DFT results

Q: What does GGA-PBEsol give for adsorbed Pd cluster of size n = 3 on Ag(111) (lowest-energy geometry found, no chemical reaction with the support) (remark: the same calculation in r2SCAN+rVV10 missed its lab check)?
A: The binding energy per atom relative to isolated adatoms (positive = bound) is 0.42 eV, the dissociation energy for loss of one atom as an isolated adatom is 0.80 eV, the energy per atom above the bulk-metal reference is 1.05 eV and the binding energy per atom relative to free atoms (positive = bound) is 3.40 eV.

Task: estimate the HSE result for silicon-site cadmium in low quartz (SiO2) (charge +2, spin 2, about C2 symmetry, nucleus: O with 2 Si at 1.59 to 1.64 Å, 2.48 Å from the atom with the most spin, mean of 2 alike) (remark: a lower, rearranged state exists; the ground state is unsure).
Answer: integrated p spin density inside the atomic PAW sphere 0.059 electrons

Task: estimate the r2SCAN+rVV10 result for a single Co adatom on the Cu(100) surface whose outermost layer is one-quarter Bi (remark: not checked against measurements; the adatom is metastable, as it's lower once it enters or rearranges the surface; the added element's arrangement is assumed).
Answer: E_a for hopping along the fast-diffusion direction 0.446 eV and activation energy for adatom exchange with a surface atom 0.099 eV

Q: What does r2SCAN ΔSCF on r2SCAN+rVV10 geometries give for an N atom (bonded to H and 2 C, and to Ru of the surface) of intact adsorbed HNEt2 on uncovered (0001) face of ruthenium (adsorbed at an areal density of 0.99/nm²) (remark: its lab check passed, but had no case like this)?
A: The E_B(N 1s) (E_F = 0, calibrated to one experimental line) is 399.61 eV.

Task: estimate the ωB97M-V/SMD//B3LYP-D4 result for Ti–N bond cleavage in Ti(OH)3-NHTi(OH)3 (a cluster model of an oxidized titanium nitride surface) by H2PO4⁻ in aqueous solution (3 added explicit waters, c(etchant) = 1 mol/L, via initial addition of the new group to the metal) (remark: this method missed its lab check; includes the metal's uptake of water; the metal may hold too few waters; forms with a further bridge, which can be much lower, were left out).
Answer: ΔG of the product complex vs. separated reactants (25 °C) -111.6 kJ mol⁻¹

Q: What does r²SCAN give for interstitial H in amorphous In-Nb-O with an In/Nb atomic ratio of 5/1 (remark: a learned potential made the glass; not checked against measurements; only 4 of 12 sites gave a value; in r2SCAN it would probably ionise first at some sites)?
A: The inter-site standard deviation of the lowest single-step barrier, metal-bound H to hydroxyl, charge -1 is 0.39 eV.

Task: estimate the DD-PBE0 on HSE06 geometries result for a silicon–oxygen divacancy in ZrSiO4 (I41/amd, #141) (charge -1, spin 1/2, about C1 symmetry, nucleus: Zr with 8 O at 2.00 to 2.40 Å, 2.15 Å from the atom with the most spin) (remark: this charge is never the stable one; the isotropic part is numerically unsure by about 3 MHz; the isotropic part lacks core polarization).
Answer: a_iso(⁹¹Zr) -3.56 MHz

Task: estimate the HSE06 on r2SCAN geometries result for an O atom (bonded to 3 In and 1 Zn; 2.75 Å from the defect) at interstitial H (charge -1; as a hydroxyl; nearest metals In at 2.4 Å, In at 2.7 Å, In at 2.7 Å, In at 2.8 Å and Zn at 2.8 Å) in amorphous oxide of In and Zn in the atomic ratio 2:1 (remark: such values missed their lab check; a learned potential made the glass; the structure isn't a minimum in HSE06; it may ionize in a larger cell; metals trap two of the electrons, and in HSE06 such forms are almost never as stable as charge +1).
Answer: ¹⁷O QCC (C_Q) 1.90 MHz

Q: What does ωB97X-D3(BJ) give for gaseous Mg(OH)(acac) (name: (acetylacetonato)(hydroxo)magnesium)?
A: The net atomic charge of magnesium in the Hirshfeld scheme is 0.66 e, the Hirshfeld partial charge of the OH fragment is -0.41 e and the net Hirshfeld charge on the acetylacetonato ligand is -0.26 e.

Task: estimate the r2SCAN+rVV10 result for a surface N atom (bonded to 2 H and Si, and to Ta of the adsorbate; donating an H bond to N; 0.1 Å below the adsorbate-free surface's top heavy atom) beside intact adsorbed TaCl5 on Si(100)-(2×1), with one NH2 and one H on each dimer, and every NH2 on the same side of the row (coverage 0.85 per nm²).
Answer: shortest N–H bond length 1.02 Å, d_max(N–H) 1.04 Å, N-Si bond distance 1.84 Å, d(N–Ta_ads) 2.27 Å and H···N hydrogen-bond length (as donor) 2.06 Å

Q: What does r²SCAN give for As-site O at a perfect (undissociated) screw dislocation in GaAs (F-43m, #216) (Burgers vector 1/2⟨110⟩, line along ⟨110⟩, core structure: glide set, reconstructed with a double period, one defect per 16.0 Å of line) (remark: this method missed its lab check in Si)?
A: The binding energy to the dislocation (positive = attractive) for a mid-gap Fermi level, charge state -1 at the core and +1 in the bulk is 1.93 eV, the segregation energy to the dislocation for charge state +1, sign chosen so that positive means attraction is 1.47 eV and the segregation energy to the dislocation for charge state -1, sign chosen so that positive means attraction is 2.42 eV.

Task: estimate the LDA result for polar orthorhombic (Pca21) HfO2 with La on 6.25% of the cation sites and compensating vacancies on 1.56% of the O sites, with the dopants filling adjacent cation planes in turn, normal to the polar phase's c axis (stress-free, Hf30La2O63 cell) (remark: not checked against measurements).
Answer: VRH bulk modulus 219 GPa and G_H 109 GPa

Q: What does PBEsol on HSE06 geometries give for a complex of hafnium-site lanthanum and oxygen-site fluorine in HfSiO4 (I41/amd, #141) (charge -1, spin 1/2, about Cs symmetry, nucleus: La with 7 O at 2.31 to 2.46 Å and 1 F at 2.42 Å, part of the defect, 4.18 Å from the atom with the most spin) (remark: this charge is never the stable one; the isotropic part lacks core polarization)?
A: The ¹³⁹La isotropic hyperfine coupling constant is 0.50 MHz and the anisotropic ¹³⁹La hyperfine coupling constant b (A∥ = a + 2b) is 0.05 MHz.

Task: estimate the r2SCAN on HSE06 geometries result for a complex of hafnium-site tungsten and hafnium-site tin in monoclinic HfO2 (P21/c, #14) (charge +1, spin 1/2, about C1 symmetry, nucleus: Hf with 7 O at 2.03 to 2.24 Å, 3.29 Å from the atom with the most spin) (remark: hardly checked against measurements for such a metal; the isotropic part lacks core polarization).
Answer: Hf-177 isotropic HFCC 6.00 MHz and ¹⁷⁷Hf anisotropic hyperfine parameter b (A∥ = a + 2b) 0.33 MHz

Q: What does r²SCAN give for an O atom (bonded to 2 Ga and 1 Zn; 3.67 Å from the defect) at an O vacancy holding two H (charge +2; as one H on metal and a hydroxyl; the missing O was bonded to 2 Ga and 1 Zn; nearest metals Ga at 1.8 Å, Ga at 1.9 Å, Zn at 3.2 Å, Ga at 3.4 Å and Ga at 3.5 Å) in amorphous oxide of Ga and Zn in the atomic ratio 2:1 (remark: not checked against measurements; a learned potential made the glass; without the cell's charged background, about 0.2 eV higher per unit of positive charge; with the core hole its sign may differ)?
A: The ΔE_B(O 1s, initial state) with respect to the pristine-film O average is 0.21 eV and the change in the atom's initial-state O 1s binding energy on introducing the defect is 0.04 eV.

Task: estimate the HSE06 (partly with r2SCAN force constants) + T-matrix result for silicon-site chromium in β-Si3N4 (neutral defect with 2 unpaired electrons) (remark: not checked against measurements; leaves out scattering by the defect's spin or reorientation; this method makes the pure crystal's conductivity far too high).
Answer: lowest resonance frequency of phonon scattering from scattering phase shifts, sharp and broad resonances alike 7.1 THz

Q: What does PBEsol on HSE06 geometries give for Mn on Ga's site next to P on N's site in wurtzite GaN (P63mc) (charge 0, spin 2, about C3v symmetry, nucleus: Ga with 4 N at 1.92 to 1.96 Å, 3.25 Å from the atom with the most spin, mean of 6 alike) (remark: the isotropic part lacks core polarization)?
A: The isotropic hf interaction constant a of ⁶⁹Ga is 23.0 MHz and the axial hyperfine coupling constant b of ⁶⁹Ga (with A∥ = a + 2b) is 1.16 MHz.

Task: estimate the rev-vdW-DF2 result for the SiHOC(CH3)(CHC(CH3)(O)) adsorbate on Rh(100) (remark: some starts fell apart, so it may be short-lived).
Answer: smallest bond length between C of the adsorbate and Rh of the surface 2.11 Å, smallest bond length between O of the adsorbate and Rh of the surface 2.12 Å, smallest bond length between Si of the adsorbate and Rh of the surface 2.41 Å, longest C–C bond in the adsorbed species 1.51 Å, longest carbon-oxygen bond length in the adsorbate 1.41 Å and O–Si bond distance in the adsorbate 1.70 Å

Task: estimate the LAK ΔSCF on r2SCAN geometries result for a Mo atom (bonded to 1 N at 2.08 Å and 9 Mo at 2.60 to 3.19 Å; bonded to the added N; in the electrode's outer plane) at N on O's site (1.4 Å outside the electrode's outer plane) in a stack of monoclinic HfO2(010) between Mo(110) electrodes (remark: atoms' shifts narrowly missed their lab check; one small model of the interface).
Answer: Mo 3d5/2 core-electron binding energy (CEBE) from the Fermi level, with one-line calibration to experiment 227.88 eV and Mo 3d XPS chemical shift from the mean line of the electrode interior in the defect-free stack -0.30 eV

Q: What does LC-ωPBE-D3(BJ)/SMD//B3LYP-D4 give for the aqueous cleavage of the Si-N bond of SiF2-NH in the ring SiF2NH(SiH2NH)3 (a cluster model of silicon nitride) by water (3 further explicit waters, in pure water, associative path) (remark: this method missed its lab check)?
A: The Gibbs free energy of the reactant complex relative to the separated reactants at 25 °C is 25.8 kJ mol⁻¹, the free energy of the Si–O bond-forming transition state TS1 relative to the isolated reactants at 25 °C is 40.4 kJ mol⁻¹, the ΔG of the first intermediate (adduct) vs. separated reactants at 25 °C is 21.4 kJ mol⁻¹, the ΔG of TS2 vs. separated reactants (H transfer, 25 °C) is 33.4 kJ mol⁻¹, the second-intermediate free energy referenced to the free reactants (adduct, 25 °C) is 15.5 kJ mol⁻¹ and the G(TS3, H transfer) − G(isolated reactants) at 25 °C is 25.3 kJ mol⁻¹.

Q: What does GGA-PBEsol give for the band of the symmetric C-H stretch of CH2 bonded to C and three Mo (one mode per cell) at the reacting site after the step ZnEt2 → ZnEt* + Et* on bare Mo(110) (1.1 nm² cell) (remark: such values missed their lab check in r2SCAN+rVV10; the product may have lower forms)?
A: The harmonic frequency is 2522 cm⁻¹.

Task: estimate the GGA-PBEsol result for a random distribution of interstitial fluorine in CuAl2 (I4/mcm, #140) (2.9 defects per 100 lattice sites).
Answer: typical F–F NN distance 4.98 Å, typical d_NN(F→Cu) 3.23 Å, typical d_NN(F→Al) 1.79 Å, typical Cu–Cu NN distance 2.44 Å, typical d_NN(Cu→Al) 2.51 Å and typical Al–Al NN distance 2.72 Å

Task: estimate the LAK on r2SCAN geometries result for a Ga atom (bonded to 4 O and 1 H; to 4 O without the defect; 1.86 Å from the defect) at an O vacancy holding one H (charge +1; as H on metal; the missing O was bonded to 2 Ga and 1 Zn; nearest metals Ga at 1.8 Å, Ga at 1.9 Å, Zn at 2.6 Å, Zn at 2.9 Å and Ga at 3.3 Å) in amorphous Ga-Zn oxide (Ga:Zn = 1:1) (remark: such values missed their lab check; a learned potential made the glass).
Answer: NQCC C_Q for Ga-71 -22.2 MHz

Q: What does B3LYP-D4/C-PCM give for the second transition state in the aqueous cleavage of the Si-N bond of Si(NH2)3-NH2 (a silicon nitride cluster model) by F⁻ (1 further explicit water, etchant at 1 mol/L, associative path; at this point: H transfer)?
A: The Si–N(leaving group) distance is 1.912 Å and the abs(ν_imag) is 1046 cm⁻¹.